Simulation summary

The reaction O-H* + Ge2H6 → O-GeH3* + GeH4 (first ligand exchange; GeH3 = germyl) on α-cristobalite SiO₂(101) surface with 4.9 single silanol groups/nm² (simulation box cross-sectional area: 1.63 nm2) was studied in HSE06-D3(BJ)//r2SCAN+rVV10 with a ωB97M-V cluster correction (remark: r2SCAN+rVV10 missed its lab check on barriers), where its reaction barrier with respect to the adsorbed initial state equals 2.03 eV, its barrier height measured from the separated reactants equals 1.61 eV, its backward activation energy from the adsorbed product complex equals 1.99 eV and its overall Ea (max. rise from any state to a later state, incl. desorption) equals 2.03 eV.

The reaction TaCl5 → TaCl4* + Cl* (dissociative adsorption) on clean Rh(111) (slab model with a 0.99 nm² lateral cell) was studied in rev-vdW-DF2//r2SCAN+rVV10 (remark: r2SCAN+rVV10 missed its lab check on barriers; its electronic state is in doubt; r2SCAN+rVV10's magnetism here may be an artefact), where its energy barrier measured from the adsorbed state equals 0.06 eV, its ETS − E(separated reactants) equals -2.85 eV and its barrier for the reverse reaction equals 0.42 eV.

Within RPBE//r2SCAN+rVV10, the reaction O-GaCl2* + H2O → O-GaCl(OH)* + HCl (co-reactant's ligand exchange; following O-H* + GaCl3 → O-GaCl2* + HCl; the grafted Ga is bonded to one O and one OH of the surface) on hydroxylated bixbyite In₂O₃(111) with 3.4 bridging OH/nm² (slab model with a 1.78 nm² lateral cell) (remark: r2SCAN+rVV10 missed its lab check on barriers; a lower path may exist; the barrier may be largely the molecule's release from another site) is found to have an energy barrier measured from the adsorbed state of 0.98 eV, an ETS − E(separated reactants) of 0.53 eV, an Ea,rev (from an intermediate) of 0.18 eV and an effective energy barrier including the desorption step (largest climb from any state to any later state) of 1.04 eV.

Within rev-vdW-DF2//r2SCAN+rVV10, the etch step (*Ge)2(*GeBr)GeBr + H2O(g) + H2O(g) → (*Ge)2(*GeBr)Ge(OH) + HBr(g) + H2O(g) (H2O replacing Br, with a second H2O as the proton's relay) on Ge(100)-2×1 with the dangling bond of every dimer atom saturated by one Br (simulation box with 1.28 nm² in-plane area) (remark: r2SCAN+rVV10 missed its lab check on barriers; the saddle may be that of another motion) is found to have an activation energy Ea with respect to the adsorbed reactant state of 1.03 eV, an energy of the transition state with respect to the infinitely separated reactants of 0.14 eV, a backward barrier from the surface-bound products of 0.13 eV and an overall Ea (max. rise from any state to a later one, incl. desorption) of 1.63 eV.

The reaction O-H* + Fe(iPr-amd)2 → O-Fe(iPr-amd)* + HiPr-amd (first ligand exchange; iPr-amd = N,N'-diisopropylacetamidinato) on hydroxylated HfO₂ (monoclinic) (1̄11), 2.3 terminal + 2.3 bridging OH/nm^2 (slab model with a 1.31 nm² lateral cell) was studied in RPBE//r2SCAN+rVV10 (remark: r2SCAN+rVV10 missed its lab check on barriers; crowded by its periodic images), where its energy barrier measured from the adsorbed state equals 0.49 eV, its ETS − E(separated reactants) equals 2.36 eV and its backward barrier from the adsorbed products equals 0.92 eV.

The reaction B-O + H2 → B-H + H-O of one molecule with one B-O bond in BSG oxide with a 4:15 B-to-Si atomic ratio (simulation cell Si₃₀B₈O₇₂) (for the bond with the lowest-lying transition state identified) was studied in PBE0-D3(BJ) on r2SCAN+rVV10 geometries (remark: barely checked against measurements; the glass is a bond-switching model; probably about 0.2 eV too low, to judge by coupled cluster on molecules), where its ETS − E(lowest state of the molecule beside the bond) equals 1.82 eV.

The etch step Br2(g) → Br (on 1 As) + Br (on 1 In) (Br2 breaking its Br-Br bond) on bare (110) surface of InAs (simulation box with 1.57 nm² in-plane area) was studied in rev-vdW-DF2//r2SCAN+rVV10 (remark: not checked against measurements; a barrierless path may exist; the saddle may be that of another motion), where its activation energy Ea with respect to the adsorbed reactant state equals 0.03 eV, its energy of the transition state with respect to the infinitely separated reactants equals -0.92 eV and its reverse activation barrier equals 1.39 eV.

Within r2SCAN+rVV10, the etch step (*N)2SiF2 + HF(g) → (*N)SiF3 + *NH (HF breaking the Si-N back bond; once the site has reacted with 1 HF) on NH₂/NH-terminated β-Si₃N₄(101̄0) (4.5 NH₂/nm², 4.5 NH/nm²) (simulation box with 1.32 nm² in-plane area) (remark: this method missed its lab check on barriers) is found to have an activation energy Ea with respect to the adsorbed reactant state of 1.86 eV, an energy of the transition state with respect to the infinitely separated reactants of 0.93 eV and a reverse activation barrier of 2.05 eV.

Within HSE06-D3(BJ)//r2SCAN+rVV10 with a ωB97M-V cluster correction, the etch step (*C)2(*CH)CH + I(g) → (*C)2(*CH)C• + HI(g) (I• taking H) on diamond(100)-(2×1), with one H on each dimer atom (1.01 nm² cell) (remark: r2SCAN+rVV10 missed its lab check on barriers; no saddle was found; semilocal DFT tends to lower or remove radicals' barriers; the gas has taken charge in one state, which semilocal DFT tends to put too low) is found to have an energy barrier from the adsorbed state of 1.85 eV.

The etch step (*Ge)(*GeH)(*Si)Si(OH) + H2O(g) + H2O(g) → (*Ge)(*Si)Si(OH)2 + *GeH2 + H2O(g) (H2O breaking the Si-Ge dimer bond, with a second H2O as the proton's relay) on H-covered Si₀.₅Ge₀.₅(100) surface (2×1, 1 H on each dimer atom) (initial d(Si–O) = 1.66 Å, d(Si–Si) = 2.36 Å, d(Si–Ge) = 2.40 and 2.46 Å at the reacting Si, 2.46 Å bond cleaved, 1.22 nm² supercell) was studied in RPBE//r2SCAN+rVV10 (remark: r2SCAN+rVV10 missed its lab check on barriers; one random arrangement of the alloy; the saddle may be that of another motion), where its activation energy Ea with respect to the adsorbed reactant state equals 1.39 eV, its energy of the transition state with respect to the infinitely separated reactants equals 1.02 eV and its backward barrier from the surface-bound products equals 1.38 eV.

Within RPBE//r2SCAN+rVV10, the etch step *Ni + *F → NiF(g) (the Ni is an adatom, and takes F from the terrace) on Ni(111) with a terrace F coverage of 1.2 nm⁻² (periodic surface cell, 0.83 nm² in area) (remark: not checked against measurements; a higher saddle may lie on the way) is found to have an activation energy of 0.26 eV and a backward barrier from the adsorbed product state of 0.52 eV.

Within r2SCAN+rVV10, the reaction Si-O + NH3 → Si-NH2 + H-O of one molecule with one Si-O bond in amorphous La2Si2O7 (at one 1.71 Å bond picked as typical, with the attacked Si bonded to 4 O, and the leaving O to 2 Si and 1 La at angles of 88° and 127° to the bond) (remark: barely checked against measurements; a learned potential made the glass; other bonds change too; probably about 0.2 eV too low, to judge by coupled cluster on molecules; the search is unsure in glasses with a metal; the highest of 2 saddles; includes the molecule's move from another atom, where it may react more easily; a higher saddle may lie on the way) is found to have an ETS − E(lowest state of the molecule beside the bond) of 1.50 eV.